At the harmonic transition-state theory on r²SCAN+rVV10//rev-vdW-DF2 level, the reaction Mo((CH3)3CN)2(N(CH3)2)2* → Mo(CH3C(CH2)(CH3)N)((CH3)3CN)(N(CH3)2)2* + H* on Mo(321) precovered with 3.0 N(CH3)2 per nm² (1.67 nm² cell) (remark: the same calculation in rev-vdW-DF2 missed its lab check on clean surfaces' barriers; the program warned about an electronic state; an adsorbed state may be short-lived; may be too fast, as any rise to the separated fragments isn't counted) shows a log₁₀ of the forward rate constant k_f (s⁻¹) at 200 °C of 8.4, a log₁₀ of the forward rate constant k_f (s⁻¹) at 300 °C of 7.9 and a log₁₀ of the forward rate constant k_f (s⁻¹) at 400 °C of 7.6.